C8H7N5O2 in P-1, no. 2 by HSE → calculated minimum direct energy gap 3.38 eV, calculated electronic band gap E_g with SOC included 3.34 eV
Cs2ZnI4 in Pnma by r2SCAN+rVV10 → electric field gradient V_zz at Zn 0.52 ×10²¹ V/m², EFG asymmetry parameter η at the Zn site 0.41, magnitude of e²qQ/h at the Zn site 1.54 MHz, maximum zinc nuclear quadrupole resonance (NQR) frequency 0.449 MHz
VCoNiZn in F-43m, no. 216 by r²SCAN → ε_2^inter(0.5 eV) 25, ε_2^inter(0.75 eV) 30, ε_2^inter(1 eV) 24, ε_2^inter(1.25 eV) 24, ε_2^inter(1.5 eV) 33, ε_2^inter(2 eV) 31
Cu3Au-type MnNi3 by r²SCAN → mean Bader basin volume V_Bader of Mn 10.0 Å3, mean Bader basin volume V_Bader of Ni 11.6 Å3